r²SCAN gives the (100) surface of Zr4Pd2O (Fd-3m) (ending in 4 Zr over Zr) a work function of 3.52 eV.
r²SCAN+rVV10 gives the (20-1) surface plane of monoclinic MnNb2Te6 (C2/m, No. 12) (Te-terminated, with 2 Te beneath) a work function of 5.15 eV.
r²SCAN predicts that the (001) surface of Ca2Ni3 (Cmce) (ending in Ni over Ca) has a work function of 3.12 eV.
r²SCAN predicts that the (101) surface of Y2AlGe3 (Pnma) (ending in Y over Al and Ge) has a work function of 3.57 eV.
r²SCAN gives the (001) surface of Nb2Cr2C3 (C2/m) (ending in Cr over C) a work function of 4.25 eV.
r²SCAN predicts that the (100) surface plane of cubic La3AlC (Pm-3m, No. 221) (LaAl-terminated, with La2C beneath) has a work function of 2.76 eV.
r²SCAN gives the (110) surface plane of tetragonal Zr4NbC4 (I4/m, No. 87) (Nb-terminated, with ZrC beneath) a work function of 2.78 eV.
r²SCAN gives the (001) surface of PtCuIn4 (P4/mmm) (ending in half a plane of Cu over 2 In) a work function of 4.17 eV.
r²SCAN gives the (100) surface plane of orthorhombic Y3Ag2Zn9 (Immm, No. 71) (Y3Ag2Zn9-terminated, with Y3Ag2Zn9 beneath) a work function of 4.17 eV.
r²SCAN+rVV10 predicts that the (100) surface plane of tetragonal La2RhBi4 (P-4m2, No. 115) (LaRhBi2-terminated, with LaBi2 beneath) has a work function of 3.83 eV.
r²SCAN gives the (10-10) surface of BaFe2Al9 (P6/mmm) (ending in half a plane of BaAl over 2 Al) a work function of 3.50 eV.
r²SCAN gives the (20-1) surface plane of monoclinic Mn4As3 (C2/m, No. 12) (terminated by half a plane of Mn, with Mn and As beneath) a work function of 4.08 eV.
r²SCAN predicts that the (100) surface plane of tetragonal PrAsSe (P4/nmm, No. 129) (terminated by half a plane of PrAsSe, with PrAsSe beneath) has a work function of 3.93 eV.
r²SCAN predicts that the (001) surface of Ni4GeSi3 (P21/m) (ending in Ge over Ni) has a work function of 4.54 eV.
r²SCAN gives the (100) surface of Sc3CoIn2 (P4/mmm) (ending in 3 Sc over CoIn2) a work function of 3.24 eV.
r²SCAN gives the (103) surface plane of tetragonal SrNi2P2 (I4/mmm, No. 139) (Ni-terminated, with P beneath) a work function of 3.79 eV.
r²SCAN gives the (011) surface plane of orthorhombic CaYRh2Zn (Imm2, No. 44) (terminated by half a plane of Zn, with Rh and Ca beneath) a work function of 3.46 eV.
r²SCAN predicts that the (03-1) surface plane of triclinic CrV3Se6 (P-1, No. 2) (CrV3Se6-terminated, with CrV3Se6 beneath) has a work function of 5.27 eV.
r²SCAN gives the (101) surface plane of tetragonal Sr3YMg4 (P4/mmm, No. 123) (Mg-terminated, with Mg beneath) a work function of 3.23 eV.
r²SCAN predicts that the (001) surface plane of tetragonal Y3ScIn12 (P4/mmm, No. 123) (ScIn-terminated, with 2 In beneath) has a work function of 3.66 eV.
r²SCAN gives the (210) surface of Mg2Rh5GeB2 (P4/mbm) (ending in Mg over RhGe (out of Rh3Ge) and Mg) a work function of 4.41 eV.
r²SCAN gives the (001) surface plane of orthorhombic CrCoP (Pnma, No. 62) (Cr-terminated, with P, Co, Co and P beneath) a work function of 4.31 eV.
r²SCAN+rVV10 predicts that the (0001) surface plane of trigonal YbCd2Sb2 (P-3m1, No. 164) (Cd-terminated, with Sb beneath) has a work function of 3.46 eV.
r²SCAN gives the (10-11) surface plane of hexagonal Tb3Co11B4 (P6/mmm, No. 191) (TbCo3B-terminated, with Co beneath) a work function of 3.63 eV.